According to DFT (r2SCAN), the (0001) surface of CaZnSi in P-6m2 has a surface energy of 0.98 J m⁻².

According to PBE0, Cs2PtF6 in P-3m1 has a volume of 19.7 Å3/atom.

At the VASP (PBEsol with hybrid band edges) level, 10^16.3 cm⁻³ K-doped SnS from growth at 300 °C and anion share 1 (remark: an upper limit) shows a log₁₀(compensating charge density/cm⁻³) of 12.

At the DFT (r2SCAN) level, LaNbSi in P4/nmm shows a calculated Eg of 0.00 eV.